First-principles data

We ran B3LYP-D4/C-PCM on the first transition state in the aqueous cleavage of the Si-N bond of Si(NHSiH3)(NH2)2-NH2 (a cluster model of silicon nitride) by HF with H3O⁺ (3 further explicit waters, etchant at 1 mol/L, its parts already together, associative path; at this point: Si-O forms) and found that its Si-N bond distance (bond to the leaving group) is 1.675 Å, its unsigned wavenumber of the imaginary mode is 64 cm-1, its bond-forming Si–O distance is 2.666 Å and its forming bond–leaving group bond angle is 80 degrees.

When a C interstitial (C_i) in beta-gallium(III) oxide (space group C2/m) (M_tot = 1 μ_B at q = -1, M_tot = 0 μ_B at q = -2) is calculated with r2SCAN meta-GGA (remark: the host also self-traps holes; such barriers missed their lab check, and real ones can be far lower), the Marcus-theory energy barrier to hole capture, initial charge -2 is 0.79 eV.

When the reaction Al(CH2CHCH2)(N(CH3)2)2* → Al(CH2CHCH2)(N(CH3)2)* + N(CH3)2* on Al/Ir-terminated IrAl(110) is calculated with optB88-vdW//rev-vdW-DF2 (remark: the same calculation in rev-vdW-DF2 missed its lab check), the activation energy from the adsorbed reactant is 1.03 eV and the apparent activation barrier, referenced to the gas-phase reactant is -2.65 eV.

We ran RPBE on r2SCAN geometries on dissolved Co in Ta2C (space group P-3m1) (rich limits set by the pure elements or spontaneous vacancies, ignoring other compounds) (remark: the same calculation in r2SCAN missed its lab check) and found that its equilibrium activation energy for diffusion by the Ta vacancy mechanism, relative to its most stable site (Ta-rich limit) is 7.34 eV and its equilibrium activation energy Q for diffusion via Ta vacancies in the C-rich limit, measured from its lowest-energy site is 6.35 eV.

When the germanium–selenium neutral-atom pair in isolation (state: lowest found, energy reference: free atoms) is calculated with scalar-relativistic Hartree-Fock (remark: not checked against measurements), the interaction energy at a separation of 0.25 Å is 11017.5 eV, the interaction energy at a separation of 0.3 Å is 7180.3 eV, the interaction energy at a separation of 0.35 Å is 4757.8 eV, the interaction energy at a separation of 0.4 Å is 3309.5 eV, the interaction energy at a separation of 0.45 Å is 2382.7 eV and the interaction energy at a separation of 0.5 Å is 1730.6 eV.

We ran ωB97X-D3(BJ) on gaseous RuF3 (name: ruthenium trifluoride) and found that its zero-point vibrational energy is 0.156 eV.

When initially bare Ge(100), with buckled dimers (p(2×2)), after adsorbing 3.1 Cl per nm² (1.28 nm² cell) is calculated with r2SCAN+rVV10 (remark: this method missed its lab check on level shifts), the change in vacuum level on surface modification, aligned to the potential in the slab interior is 0.88 eV.

When an O vacancy near the a-HfO2/monolayer-WS2 interface (4.2 Å from interface 1 in a-HfO2, coordinated by 3 Hf) is calculated with HISS (remark: one site in one model; one charge is only metastable; the same calculation in HSE06 missed its lab check), the E_t − E_V (+1/0, ML WS2) is 2.45 eV.

When a recoiling Ge atom in cubic SiGe (space group F-43m) (144-atom simulation box at 0 K, one trajectory at recoil energy 27.1 eV, 4 bonded Si neighbours, knock-on direction tilted approx. 3° from [110] and 33° from the direction towards one of them, Ge atom 3.9 Å forward along the recoil axis and 0.2 Å off it) is calculated with HSE06 on r2SCAN geometries (remark: not checked against measurements), the trajectory maximum of E_pot − E_pot(perfect crystal) is 21.83 eV.

We ran LAK with a full core hole on r2SCAN geometries on an O atom (neighbours Zn at 1.93 Å (which has 4 O), Zn at 1.98 Å (4 O), Zn at 2.05 Å (4 O), In at 2.22 Å (6 O); 2.14 Å from the defect) at an O vacancy (charge +2; the missing O was bonded to 3 In and 1 Zn; nearest metals Zn at 1.7 Å, In at 2.6 Å, In at 2.7 Å, In at 2.8 Å and Zn at 3.2 Å) in amorphous indium zinc oxide with an atomic In:Zn ratio of 1:3 (remark: such values missed their lab check; a learned potential made the glass; includes a lasting rearrangement of the glass) and found that its O K-edge absorption onset shift relative to the same atom without the defect is -0.29 eV and its change in oxygen K-edge X-ray absorption centroid energy from that of the same atom without the defect is 0.30 eV.

We ran scalar-relativistic CCSD(T) on an isolated pair of neutral O and Sn atoms (lowest electronic state found, head-on collision, by centre-of-mass energy) (remark: not checked against measurements) and found that its minimum interatomic separation R_min in a collision at 1 eV is 1.423 Å, its minimum interatomic separation R_min in a collision at 3 eV is 1.384 Å, its minimum interatomic separation R_min in a collision at 10 eV is 1.290 Å, its minimum interatomic separation R_min in a collision at 30 eV is 1.140 Å, its minimum interatomic separation R_min in a collision at 100 eV is 0.906 Å and its minimum interatomic separation R_min in a collision at 300 eV is 0.679 Å.

When the gas-phase dissociative ionization e⁻ + Ru(cod)(CO)3 → Ru(CO)3⁺ + cod + 2 e⁻ (cod: 1,5-cyclooctadiene) is calculated with ωB97M-V//ωB97X-D3(BJ) (remark: not checked against measurements; far from the other functionals), the thermodynamic threshold (T = 0 K) is 9.66 eV.

When the first TS in the Y-O bond-breaking reaction of HF2⁻(aq) with the Y2O3 model cluster Y(OH)F(H2O)-OY(OH)2(H2O) (3 further explicit waters, etchant at 1 mol/L, a path on which the metal first binds the new group; at this point: Y-F forms) is calculated with B3LYP-D4/C-PCM, the Y-O bond distance (bond to the leaving group) is 2.307 Å, the unsigned wavenumber of the imaginary mode is 106 cm-1, the bond-forming Y–F distance is 3.009 Å and the forming bond–leaving group bond angle is 73 degrees.

We ran HSE06 hybrid DFT on Mo-substitutional Co in freestanding ML 2H-MoSe2 (remark: a charge is only barely stable; such values missed their lab check) and found that its ε(−2/−1) − E_v is 1.93 eV, its E_c − ε(−2/−1) is 0.04 eV and its (-1/-2) charge transition level relative to the vacuum level is -3.79 eV.

We ran HSE06 on r2SCAN+rVV10 geometries on zinc blende GaN with Yb on 8.33% of the cation sites (stress-free, one quasi-random Ga44Yb4N48 cell) (remark: this method missed its lab check; 4f levels left out) and found that its theoretical bandgap (counting any defect levels) is 3.1 eV.

When an N atom (in C6H14NSi; bonded to 2 C and Si; accepting an H bond from O) of the adsorbed product of the step O-H* + SiMe3(NC4H8) → O-SiMe2(NC4H8)* + CH4 on α-cristobalite SiO2(101) with 4.9 single silanols per nm² (coverage 0.61 per nm²) is calculated with r2SCAN ΔSCF on r2SCAN+rVV10 geometries (remark: its lab check passed, but had no case like this; the product may have lower forms), the N 1s BE (vs. E_vac of the adsorbate-free surface, one-point calibration to experiment) is 404.27 eV.

We ran harmonic transition-state theory on optB88-vdW//rev-vdW-DF2 on the reaction W(C2H5)Cl4* → WCl4* + C2H5* on W(110) (remark: the same calculation in rev-vdW-DF2 missed its lab check on barriers; only an estimate, as no saddle converged) and found that its log10 of the forward rate constant in s⁻¹ at 200 °C is 8.6, its log10 of the forward rate constant in s⁻¹ at 300 °C is 9.3, its log10 of the forward rate constant in s⁻¹ at 400 °C is 9.8 and its log₁₀(k_−1/s⁻¹), reverse step, per site with θ = 1 for each reacting adsorbate, T = 300 °C is 4.4.

When SiMe3(NEt2) adsorbed on bare RuO2(110) (coverage 0.85 per nm², reacted: split into SiC6H16N (on O) and CH3 (on Ru), 1 Si-C bond opened) is calculated with r2SCAN+rVV10 (remark: this method missed its lab check; the slab's magnetism is unchecked; the slab's magnetism is probably much exaggerated; other products may be lower), the reactive adsorption energy relative to the gas-phase molecule (negative = exothermic) is -2.97 eV.

When electron-impact ion-pair formation from gas-phase SOF2 giving SF2⁺ and O⁻ is calculated with B2GP-PLYP-D3(BJ)//ωB97X-D3(BJ) (remark: not checked against measurements), the thermodynamic threshold (T = 0 K) is 14.02 eV.

We ran GGA-PBEsol on O-deficient t-Hf0.5Zr0.5O2 (P42/nmc) with 1.56% of O sites vacant and uncompensated (lattice-matched to the polar phase's (111) plane under +2% biaxial strain, own minimum-energy orientation, cation disorder from a single Hf16Zr16O63 SQS) (remark: the same calculation in r2SCAN+rVV10 missed its lab check; the tetragonal cell is distorted, and is tetragonal only on average) and found that its one third of the trace of the static dielectric tensor at fixed strain is 38.5, its static κ normal to the film at fixed strain, fourfold axis about 55° off the film normal is 30.0, its lowest principal clamped static permittivity ε^S is 18.7, its intermediate principal value of the clamped static dielectric tensor is 37.5 and its maximum principal static dielectric constant, strain-clamped is 59.3.

When an O atom (bonded to 2 In and 1 Ga at 1.84 to 2.12 Å) in a-InGaZnO4 obtained at a quenching rate of 3 K ps⁻¹ (quenched, defect-free, sample ID 4) is calculated with r2SCAN with semicore states (remark: such values missed their lab check; a learned potential made the glass), the ¹⁷O quadrupolar coupling constant C_Q is 5.12 MHz.

When a complex of a Cr interstitial and Al at a substitutional site (Cr_i–Al_Si) in Si (silicon) (charge +1, spin 2, about Cs symmetry, nucleus: Si with 4 Si at 2.33 to 2.36 Å, 4.88 Å from the atom with the most spin) is calculated with HSE06 hybrid DFT, the spin density integrated over the atom's Voronoi cell is 0.016 electrons, the s contribution to the site's PAW-sphere spin magnetisation is 0.003 electrons, the l = 1 component of the spin population in the atom's PAW sphere is 0.005 electrons and the integrated d spin density inside the atomic PAW sphere is 0.001 electrons.

When the decomposition of the RuF adsorbate to Ru and F adatoms on ruthenium (0001) is calculated with r2SCAN+rVV10//rev-vdW-DF2 (remark: this method puts whole depositions too far uphill), the ΔE of reaction with adsorbates at infinite separation is 0.65 eV.

When the reaction Ir(MeCp)(chd)* → Ir(cyclo[CH2CHCHCHCHCH])(MeCp)* + H* on Ir(111) precovered with 5.0 O per nm² (1.61 nm² cell, chd: 1,3-cyclohexadiene) is calculated with r2SCAN+rVV10//rev-vdW-DF2 (remark: the same calculation in rev-vdW-DF2 missed its lab check on clean surfaces' barriers; any barrier to entering the layer is left out), the apparent activation barrier, referenced to the gas-phase reactant is -1.26 eV.

We ran DFT-LDA on a single layer of NbOI2-type NbOI2 (at +2% strain along the metal-oxygen chain axis with the other axis held, relaxed from a polar start) (remark: the same calculation in r2SCAN+rVV10 missed its lab check) and found that its polar displacement of the metals along the metal-oxygen chain axis is 0.116 Å.

When the gas-phase dissociation SnMe2Et⁻ → SnMe2 + C2H5⁻ is calculated with ωB97M-V//ωB97X-D3(BJ) (remark: not checked against measurements), the dissociation energy at 0 K is 3.30 eV.

We ran HSE06 hybrid DFT on an N vacancy near the interface of a SiO2 layer on top of Si3N4 (5.0 Å from interface 2 in a-Si3N4, coordinated by 3 Si) (remark: one site in one model; this method missed its lab check) and found that its isotropic Si-29 hyperfine coupling constant of the atom with the largest spin density, charge state 0 is -587.9 MHz.

We ran DD-RSH-CAM on an I atom occupying a Te lattice site (I_Te) in monoclinic arsenic tritelluride (4i site, CN = 3 (As), mean d = 2.82 Å) (remark: a lower state may be missing; spin-orbit coupling matters here, and is left out; this method missed its lab check) and found that its ε(−1/+1) − E_v is 0.30 eV and its E_c − ε(−1/+1) is 0.30 eV.

When a S atom occupying an O lattice site (S_O) in corundum (aluminum oxide) (M_tot = 0 μ_B at q = +4, M_tot = 1 μ_B at q = +3) is calculated with HSE06 hybrid DFT (remark: it has rearranged away from the named sites; one charge is never the lowest (negative U); an unsure charge correction), the ε(+3/+4) − E_v is 3.64 eV and the E_c − ε(+3/+4) is 4.48 eV.

We ran B2GP-PLYP-D3(BJ)//ωB97X-D3(BJ) on the gas-phase ion-pair formation e⁻ + GeCpCl3 → GeCpCl2⁺ + Cl⁻ + e⁻ (remark: not checked against measurements) and found that its thermodynamic threshold (T = 0 K) is 7.45 eV.

We ran HSE06 hybrid DFT on amorphous In-Sn-Zn-O (In:Sn:Zn = 3:1:2) (remark: a learned potential made the glass; not checked against measurements) and found that its average conduction-band electron effective mass is 0.226 m₀.

When gaseous MnI(CO)4 (name: tetracarbonyliodomanganese) is calculated with binary-encounter-Bethe (BEB) theory on Hartree-Fock orbitals with an ωB97M-V threshold (remark: not checked against measurements; its ionization threshold is unsure; Hartree-Fock's electronic state may differ from DFT's), the rate coefficient for ionization by electron impact (Maxwell–Boltzmann distribution, k_BT_e = 2 eV) is 6.8e-16 m³/s, the rate coefficient for ionization by electron impact (Maxwell–Boltzmann distribution, k_BT_e = 3 eV) is 4.4e-15 m³/s, the rate coefficient for ionization by electron impact (Maxwell–Boltzmann distribution, k_BT_e = 5 eV) is 2.4e-14 m³/s and the rate coefficient for ionization by electron impact (Maxwell–Boltzmann distribution, k_BT_e = 10 eV) is 1.2e-13 m³/s.